Simulation summary

Within DFT-r2SCAN, a Ga atom (bonded to 4 O; 3.85 Å from the defect) at an O vacancy (charge +2; the missing O was bonded to 2 Ga and 1 Zn; nearest metals Zn at 2.3 Å, Ga at 2.5 Å, Ga at 2.7 Å, In at 3.3 Å and Ga at 3.8 Å) in a-InGaZnO4 (low density, 5.24 g/cc) (remark: not checked against measurements; a learned potential made the glass; includes a lasting rearrangement of the glass; without the cell's charged background, about 0.2 eV higher per unit of positive charge; with the core hole its sign may differ) is found to have an initial-state Ga 1s binding-energy shift (relative to its element's mean in the defect-free film) of -0.01 eV and an initial-state Ga 1s binding-energy shift (relative to the same atom without the defect) of -0.27 eV.
Within DFT-r2SCAN, a Ga atom (bonded to 4 O; 3.76 Å from the defect) at an O vacancy holding one H (charge +1; as H on metal; the missing O was bonded to 3 Ga; nearest metals Ga at 1.7 Å, Ga at 1.8 Å, Ga at 2.4 Å, Ga at 3.0 Å and Ga at 3.1 Å) in Ga2O3 in the amorphous phase (remark: not checked against measurements; a learned potential made the glass; includes a lasting rearrangement of the glass; without the cell's charged background, about 0.2 eV higher per unit of positive charge; with the core hole its sign may differ) is found to have an initial-state Ga 1s binding-energy shift (relative to its element's mean in the defect-free film) of 0.13 eV and an initial-state Ga 1s binding-energy shift (relative to the same atom without the defect) of 0.09 eV.